Calculated properties

Br₂HfI₄In₂ [C2/m] was studied in r2SCAN+rVV10 shifted to the HSE06 gap, where its n(589 nm) at 62° from c equals 2.50, its RI at 589 nm (along b) equals 2.54 and its RI at 589 nm (vibration direction 24° from a) equals 2.65.
Within r²SCAN, Y2PtAs2 [P63mc] is found to have a calculated band gap including spin-orbit coupling of 0.00 eV.
Within r²SCAN, Ni₅Zn₄ [I4/mmm] is found to have a cell volume per atom of 11.6 A^3/atom.
AuLi₂NaO₂ [Pnnm] was studied in r2SCAN shifted to the HSE06 gap, where its static refractive index n(0) equals 2.07, its high-frequency dielectric constant equals 4.27, its optical constant n at 589 nm equals 2.15, its long-wavelength birefringence equals 0.124, its birefringence value (Δn) at λ = 589 nm equals 0.180 and its Abbe number equals 17.